1. pristine (100) face of MgO, ordered monolayer of the alcohol C4H10O (R-OH → RO* + H*, R = butyl, H* on a surface anion), packing density 3.79 molecules/nm², 1 per supercell: r2SCAN+rVV10 on rev-vdW-DF2 geometries (remark: this kind of calculation missed its lab check; such changes were mostly too negative; protons moved, so the layer isn't quite the equation's product) ΔΦ (vacuum level shift, no band bending) -0.35 eV
2. Ru₂Al₃ in I4/mmm, No. 139, free-standing 0.44 nm diameter [110] nanowire, periodic Al₃Ru₂ cell of 5 atoms, current parallel to the wire, at 300 K: PBEsol + non-self-consistent spin-orbit coupling on rescaled r2SCAN geometries (remark: not checked against measurements; functionals differ widely on its moments; its moments gain little, and may vanish with more k-points) ballistic conductance Gb 1.95 G₀, Sharvin conductance per unit cross section GSh/A 0.975 ×10¹⁵ S/m², (G_bal/A)/(G_bal/A)_bulk 1.91, conductivity relative to bulk at the same constant relaxation time 1.01
3. gaseous Zr(SiH3)(NMe2)3, name: tris(dimethylamido)(silyl)zirconium: binary-encounter-Bethe (BEB) theory on Hartree-Fock orbitals with an ωB97M-V threshold (remark: not checked against measurements) Maxwellian electron-impact ionization rate coefficient at Te = 2 eV 1.2e-15 m³/s, Maxwellian electron-impact ionization rate coefficient at Te = 3 eV 8.1e-15 m³/s, Maxwellian electron-impact ionization rate coefficient at Te = 5 eV 4.7e-14 m³/s, Maxwellian electron-impact ionization rate coefficient at Te = 10 eV 2.3e-13 m³/s
4. Ta on Ni's site in amorphous Ni50Ta50, mean over sites: PBEsol on r2SCAN geometries (remark: not checked against measurements; a learned potential made the glass; some hops end in hardly any well; only 1 site gave a value; sites were chosen for an easy hop of the host's atom) jump barrier into an adjacent nickel vacancy 2.97 eV
5. W growth on W(110) by thermal ALD, half-cycle A: WOCl₄, half-cycle B: (CH₃)₂NNH₂, doses: 10 Pa for 2 s then 100 Pa for 10 s, with 5 s purges: a mean-field microkinetic model on optB88-vdW//rev-vdW-DF2 (worse than guessing on published processes) (remark: this model missed its lab check; no growth of W, with solid WCl3 favoured; that may be false, as this functional puts deposition too far uphill) net growth per cycle (GPC) of W at 200 °C 0.00 atoms/nm²
6. zinc selenide (ZnSe), Li-H pair (Li(Zn)–Hᵢ), charge 0, C3v symmetry, local vibrational mode: the 2nd highest of 3, 2-fold degenerate: RPBE at r2SCAN's lattice (remark: the cell may be too small) harmonic vibrational frequency (64-site supercell, single k-point) 452 cm⁻¹
7. beta-Ga2O3 in C2/m, Mg on Ga's site next to Sn on Ga's site, charge +1, spin 1/2, on the Ga site with 6 O at a mean 2.00 Å and the Ga site with 6 O at a mean 2.00 Å, about C1 symmetry, nucleus: Mg with 6 O at 1.98 to 2.12 Å, part of the defect, 2.12 Å from the atom with the most spin: hybrid DFT (HSE06) ²⁵Mg NQCC 7.79 MHz, nuclear quadrupole coupling asymmetry η 0.69, spin density integrated over the atom's Voronoi cell -0.004 electrons, PAW-sphere s spin population of the atom -0.001 electrons, Np↑ − Np↓ in the atom's PAW sphere -0.001 electrons
8. gallium arsenide (GaAs), Ga-S pair (GaAs–SAs), energetically preferred configuration in each charge state: DFT (r2SCAN) algebraically smallest eigenvalue of Pij, the elastic dipole tensor, in the -1 charge state with EF at the valence-band edge (positive if the crystal expands) 0.2 eV, intermediate principal value of the force dipole tensor (elastic dipole, positive for dilation of the crystal) in the -1 charge state, EF at the valence band top 0.8 eV, highest elastic dipole principal value for the defect with charge -1, Fermi level at the top of the valence band (expansion positive) 1.5 eV
9. IGZO (InGaZnO₄) in P2/m, No. 10, Al-vacancy pair (AlGa–VGa), cation-ordered structure, total magnetic moment 0 μB for q = -1 and 1 μB for q = -2, metastable configuration at q = -1: hybrid DFT (HSE06) (remark: one charge is never the lowest (negative U); a lower electronic state was found) mass-weighted lattice relaxation ΔQ between the -1 and -2 charge states 1.68 amu^½ Å, peak atomic displacement for the -1/-2 charge-state pair 0.10 Å
10. bare InAs(110), etch step CH3Cl(g) → CH3 (on 1 As) + Cl (on 1 In) (CH3Cl breaking its C-Cl bond), 1.57 nm² cell: transition-state theory on HSE06-D3(BJ)//r2SCAN+rVV10 (remark: not checked against measurements) log10 of the reaction rate per free site in s⁻¹ from the gas phase at 1 Torr and 25 °C -0.1, log10 of the reaction rate per free site in s⁻¹ from the gas phase at 1 Torr and 250 °C 0.8, log10 of the reaction rate per free site in s⁻¹ from the gas phase at 1 Torr and 600 °C 1.6, log10 of the rate constant in s⁻¹ for reaction from the adsorbed state at 25 °C 0.7, log10 of the rate constant in s⁻¹ for reaction from the adsorbed state at 250 °C 5.4, log10 of the rate constant in s⁻¹ for reaction from the adsorbed state at 600 °C 8.0
11. Ta2AlC in P63/mmc, In migration by the interstitial mechanism: DFT (r2SCAN) magnetic moment of In in the lowest-energy state 0 μ_B, ground-state relaxation volume 17.3 Å³, minimum In-Ta distance in the ground state 2.88 Å, minimum In-Al distance in the ground state 3.05 Å
12. rutile TiO2 in P42/mnm, Os on Ti's site, net spin 1 μB at charge -1 and 0 μB at charge -2: DFT (r2SCAN) (remark: the spin is unsure; depends on the cell's size; such values missed their lab check) Franck–Condon relaxation energy in charge state -1 after a vertical transition from charge state -2 0.37 eV, Huang–Rhys factor for lattice relaxation after the charge-state change -2 → -1, evaluated in charge state -1 8.3, effective phonon energy ħΩ in charge state -1, along the -1/-2 configuration coordinate 20 meV, Franck–Condon relaxation energy in charge state -2 after a vertical transition from charge state -1 0.39 eV, Huang–Rhys factor for lattice relaxation after the charge-state change -1 → -2, evaluated in charge state -2 9.2, effective phonon energy ħΩ in charge state -2, along the -1/-2 configuration coordinate 20 meV
13. bilayer of WSiGeN4 (N-Ge-N-W-N-Si-N from the bottom) on MoSi2N4 sliding from AbBcBbA BcCaCcB to AbBcBbA CaAbAaC stacking, registry given bottom first, anions in caps, strained to a shared lattice constant a: optB86b-vdW (remark: not checked against measurements; this method probably binds layers somewhat too strongly) interlayer binding energy (in AbBcBbA BcCaCcB stacking) 26.68 meV/Å², sliding barrier (out of AbBcBbA BcCaCcB stacking) 14.73 meV per unit cell, sliding barrier per area (out of AbBcBbA BcCaCcB stacking) 1.982 meV/Å², sliding barrier (out of AbBcBbA CaAbAaC stacking) 9.97 meV per unit cell
14. gas-phase dissociative ionization e⁻ + Pt(CO)3(CNMe) → Pt(CO)3 + CNMe⁺ + 2 e⁻, CNMe: methyl isocyanide: ωB97M-V//ωB97X-D3(BJ) (remark: not checked against measurements) thermochemical onset at 0 K 12.22 eV
15. the gas-phase abstraction Rh(MeCp)(chd) + Cl → Rh(cyclo[CH2CHCHCHCHCH])(MeCp) + HCl, chd: 1,3-cyclohexadiene: r2SCAN-D4//ωB97X-D3(BJ) (remark: the same calculation in ωB97M-V missed its lab check on transition metals' reaction enthalpies) ΔH_rxn at 298 K -93.6 kJ mol⁻¹
16. GaAlSb₂ in P-4m2, No. 115, Ti substitutional on Ga (TiGa), ordered alloy, under the most favorable growth conditions for the defect, Δμ_Ti = -1.04 eV and Δμ_Ga = -0.25 eV relative to the elemental phases: r2SCAN+rVV10 with HSE06 band edges (remark: the defect may not keep this charge in a larger cell; not checked against measurements) formation energy in the -2 charge state with the Fermi level at the valence band maximum 4.53 eV
17. diffusion of subsurface F toward the Si-terminated TaSi₂(10-12) surface, 10 F* per cell, areal density 9.8 nm⁻², weakest-binding F emerging from its minimum-energy site ≤ 2.15 Å deep to its minimum-energy surface site, other F* staying adsorbed: BEEF-vdW on rescaled rev-vdW-DF2 geometries (remark: not checked against measurements; the layer reconstructs the surface, and other reconstructions may be lower; metastable, as a structure with a displaced host atom lies over 1 eV lower; the saddle leads to a state with another adatom moved) effective barrier for the overall process, ZPE not included 0.16 eV
18. a Se vacancy with added Cl near the interface of amorphous HfO2 on monolayer WSe2, 1.6 Å into the monolayer WSe2 from interface 1: HSE06+D3(BJ) (remark: one site in one model; one charge is only metastable; its depth differs with its charge; this method missed its lab check) ε(-2/-3) − E_VBM (monolayer WSe₂) 1.77 eV
19. the reaction SiH3CH3* → CH3* + SiH3* on Si-terminated tetragonal MoSi2(112) precovered with 19.4 Mo per nm², 1.24 nm² cell: harmonic transition-state theory on optB88-vdW//rev-vdW-DF2 (remark: the same calculation in rev-vdW-DF2 missed its lab check on clean surfaces' barriers; an adsorbed state may be short-lived; it may split as it lands) log₁₀ of the forward rate constant kf (s⁻¹) at 200 °C 7.0, log₁₀ of the forward rate constant kf (s⁻¹) at 300 °C 7.9, log₁₀ of the forward rate constant kf (s⁻¹) at 400 °C 8.5
20. non-crystalline In–Ga–Zn oxide with [In]:[Ga]:[Zn] = 1:4:1, 14 non-hydroxyl O atoms (those within 4 Å of the defect) at interstitial H (charge +1; as a hydroxyl; nearest metals Ga at 2.3 Å, Zn at 2.4 Å, Zn at 2.4 Å, Ga at 2.7 Å and Ga at 3.0 Å): DFT (r2SCAN) (remark: not checked against measurements; a learned potential made the glass; without the cell's charged background, about 0.2 eV higher per unit of positive charge) average initial-state O 1s core-level binding energy shift relative to the same atoms in the defect-free structure 0.05 eV
21. non-crystalline In–Ga–Zn oxide with [In]:[Ga]:[Zn] = 2:1:3, O atom (bonded to 2 In and 1 Ga; 2.94 Å from the defect) at an O vacancy (charge 0; the missing O was bonded to 2 In and 2 Zn; nearest metals In at 1.3 Å, Zn at 2.1 Å, In at 2.4 Å, Zn at 3.1 Å and Zn at 3.1 Å): LAK on r2SCAN geometries (remark: such values missed their lab check; a learned potential made the glass) C_Q(¹⁷O) 4.24 MHz
22. titanium monosilicide (TiSi) in Pnma, No. 62, He trapped at a vacancy of Si: RPBE on rescaled r2SCAN geometries (remark: not checked against measurements) log₁₀ cv for 50% He trapping at 100 °C (cv in vacancies per host atom) -37.2, log₁₀ cv for 50% He trapping at 400 °C (cv in vacancies per host atom) -20.7, log₁₀ cv for 50% He trapping at 800 °C (cv in vacancies per host atom) -13.1
23. dissociation of adsorbed NiCl₂ into adsorbed NiCl and adsorbed Cl on Ni-terminated δ-Ni₂Si(100), axes ordered b < a < c, at a CH₃ precoverage of 7.6 nm⁻², slab area 1.05 × 10⁻¹⁴ cm² per cell: optB88-vdW//rev-vdW-DF2 (remark: the same calculation in rev-vdW-DF2 missed its lab check on clean surfaces' barriers; the surface itself rearranges; the layer rearranges into a higher form than its reference, and a lower one may exist; the saddle has no imaginary mode on a rigid slab; the search may have missed a lower arrangement of the layer) reverse reaction barrier with respect to separately adsorbed products 1.08 eV
24. zinc-blende ZnS, Co substitutional on Zn (CoZn), total magnetic moment 3 μB for q = 0 and 2 μB for q = -1: DD-r2SCAN + one-dimensional multiphonon theory with HSE06 coupling (remark: such values missed their lab check badly, and real capture can be far faster) direct multiphonon electron capture cross-section at room temperature, charge state 0 5.6e-17 cm²